When Rb2CdFCl3 (Immm) is calculated with r2SCAN+D3(BJ), the volume is 27.1 Å³/atom.
We ran HSE on Ga2Al5P4Sb3 (R3m) and found that its calculated smallest direct gap is 0.514 eV.
We ran GGA-PBEsol on the indium gallium phosphide In5GaP6 (C222) (remark: doubtful) and found that its mean electronic relative permittivity is 11.42, its mean lattice thermal conductivity at 300 K is 35.52 W/(m K), its mean lattice thermal conductivity at 300 K with a single isotope of each element is 35.91 W/(m K) and its long-wavelength refractive index (mean over directions) is 3.379.
When the silver tin antimonide AgSnSb (F-43m) (+0.75% strain applied along the [001] axis) is calculated with PET-OMat-S+D3(BJ) (machine-learned potential), the volume is 25.7 Å³/atom.
When the silver gold indium antimonide AgAu2InSb2 (P-4m2) is calculated with HSE (remark: doubtful: it includes the strain energy of another functional's geometry), the energy of formation is -0.07 eV/atom.
We ran r²SCAN on the Pd-Cu compound Pd3Cu2 (R-3m) (under 8 GPa pressure) and found that its density of states within about 0.2 eV of the Fermi level is 0.802 states/eV per atom.
We ran r²SCAN on CuGaSiSe4 (I-4) and found that its lowest optical phonon at the zone centre (negative if imaginary) is 73.88 cm⁻¹, its mean lattice thermal conductivity at 300 K is 7.066 W/(m K), its lattice thermal conductivity across the c axis at 300 K is 6.189 W/(m K), its lattice thermal conductivity along the c axis at 300 K is 8.820 W/(m K) and its mean lattice thermal conductivity at 300 K with a single isotope of each element is 7.196 W/(m K).
When Ba2HgO2Cl2 (C2/m) is calculated with r2SCAN-L, the mean electron mass is 0.67 m_e.